## TiSn2PtS8 (#164), iodine substituting for sulfur (site 2 of 4), 1 in 24
r2SCAN+D3(BJ) results
unit-cell parameter a: 3.582 Å
length of lattice vector c: 23.31 Å
mean dopant–neighbour distance over the 3 closest atoms: 2.758 Å
change in cell volume per atom: 2.756 %

## TiNi4P2 (#136), arsenic substituting for phosphorus, 1 in 8
r2SCAN meta-GGA results
unit-cell parameter a: 6.800 Å
length of lattice vector c: 3.531 Å
mean dopant–neighbour distance over the 6 closest atoms: 2.303 Å
change in cell volume per atom: 1.252 %

## ordered Sc0.875In0.125N (#123), yttrium substituting for scandium (site 1 of 4), 3.57% Y
HSE06 hybrid DFT results
unit-cell parameter a: 3.196 Å
length of lattice vector c: 18.12 Å
mean dopant–neighbour distance over the 6 closest atoms: 2.335 Å
change in cell volume per atom: 0.912 %

## La4PdAg3 (#25)
r2SCAN meta-GGA results
unit-cell parameter a: 4.036 Å
lattice parameter b: 4.891 Å
length of lattice vector c: 11.36 Å

## W4Mo5 (#139), vanadium substituting for tungsten, 12.5% V
r2SCAN meta-GGA results
unit-cell parameter a: 9.439 Å
length of lattice vector c: 3.152 Å
mean dopant–neighbour distance over the 8 closest atoms: 2.715 Å
change in cell volume per atom: -0.983 %

## Cu3SbS4 (#31), phosphorus substituting for sulfur (site 2 of 3), 1 in 16
r2SCAN meta-GGA results
unit-cell parameter a: 7.534 Å
lattice parameter b: 6.538 Å
length of lattice vector c: 6.277 Å
mean dopant–neighbour distance over the 4 closest atoms: 2.284 Å
change in cell volume per atom: -0.141 %

## Ti3MoSi4 (#47)
r2SCAN meta-GGA results
unit-cell parameter a: 3.506 Å
lattice parameter b: 4.371 Å
length of lattice vector c: 7.516 Å

## Ca3La3Sn4 (#38), zirconium substituting for lanthanum (site 1 of 2), 1 in 9
r2SCAN meta-GGA results
unit-cell parameter a: 4.697 Å
lattice parameter b: 11.70 Å
length of lattice vector c: 11.55 Å
mean dopant–neighbour distance over the 6 closest atoms: 3.237 Å
change in cell volume per atom: -2.389 %

## LaPt6Ge3Si (#187), aluminum substituting for platinum (11-fold site), 1 in 18
r2SCAN meta-GGA results
unit-cell parameter a: 7.198 Å
length of lattice vector c: 4.100 Å
mean dopant–neighbour distance over the 11 closest atoms: 2.786 Å
change in cell volume per atom: 1.659 %

## Ta2Nb2TiC5 (#160), zirconium substituting for niobium (site 2 of 2), 1 in 8
r2SCAN meta-GGA results
unit-cell parameter a: 3.154 Å
length of lattice vector c: 38.54 Å
mean dopant–neighbour distance over the 6 closest atoms: 2.276 Å
change in cell volume per atom: 0.728 %

## orthorhombic tungsten diphosphide, cobalt substituting for tungsten, 1 in 12
r2SCAN meta-GGA results
unit-cell parameter a: 3.173 Å
lattice parameter b: 11.18 Å
length of lattice vector c: 4.974 Å
mean dopant–neighbour distance over the 7 closest atoms: 2.474 Å
change in cell volume per atom: -0.589 %

## dihafnium silicide (#140)
r2SCAN meta-GGA results
unit-cell parameter a: 6.559 Å
length of lattice vector c: 5.169 Å
experimental value: a = 6.48, c = 5.21 Å (tetragonal)

## Fe4ZnGaC2 (#187)
DFT (PBEsol) results
unit-cell parameter a: 2.805 Å
length of lattice vector c: 12.08 Å

## NaAg2SbBr6 (#146)
r2SCAN meta-GGA results
unit-cell parameter a: 7.243 Å
length of lattice vector c: 19.63 Å

## Ti2Te3 (C2/m)
r2SCAN meta-GGA results
unit-cell parameter a: 14.46 Å
lattice parameter b: 3.954 Å
length of lattice vector c: 10.47 Å
D_calc: 6.243 g/cm3
average nearest-neighbor distance: 2.749 Å
interaxial angle β in the conventional cell: 121.7 degrees

## Cu2HgSnTe4 (#121), molybdenum substituting for tin, 1 in 4
r2SCAN meta-GGA results
unit-cell parameter a: 6.256 Å
length of lattice vector c: 12.23 Å
mean dopant–neighbour distance over the 4 closest atoms: 2.594 Å